Simulation summary

harmonic transition-state theory on r²SCAN+rVV10//rev-vdW-DF2 gives O$_2$* dissociation to 2 O* on Rh(111) pre-covered with 11.9 O atoms/nm² (1.01 nm² cell) (remark: the same calculation in rev-vdW-DF2 missed its lab check on clean surfaces' barriers; any barrier to entering the layer is left out; the slab's lower magnetic state isn't used) a log10 of the probability of reaction per impinging gas molecule at 300 °C, provided the layer does not block it of -4.6.
harmonic transition-state theory on optB88-vdW//rev-vdW-DF2 gives the reaction HCOOH* → HCO* + OH* on Ru(0001) precovered with 1.9 (EtCp) per nm² (1.59 nm² cell) (remark: the same calculation in rev-vdW-DF2 missed its lab check on clean surfaces' barriers; any barrier to entering the layer is left out) a log10 of the probability of reaction per impinging gas molecule at 300 °C, provided the layer does not block it of 0.0.
harmonic transition-state theory on r²SCAN+rVV10//rev-vdW-DF2 predicts that the reaction N2H4* → NH2NH* + H* on Mo(110) precovered with 7.1 NH per nm² (1.12 nm² cell) (remark: the same calculation in rev-vdW-DF2 missed its lab check on clean surfaces' barriers; the layer has a lower arrangement that the search missed; the layer rearranges into a higher form than its reference, and a lower one may exist; the search may have missed a lower arrangement of the layer; any barrier to entering the layer is left out) has a log10 of the probability of reaction per impinging gas molecule at 300 °C, provided the layer does not block it of 0.0.
harmonic transition-state theory on RPBE//rev-vdW-DF2 predicts that O$_2$(ads) → 2 O(ads) on acac-covered Ir(111) (1.9 ligands nm⁻²) (1.61 nm² cell, acac: acetylacetonate) (remark: the barrier may be too high, as the path starts above the reactants' lowest state; any barrier to entering the layer is left out) has a log10 of the probability of reaction per impinging gas molecule at 300 °C, provided the layer does not block it of 0.0.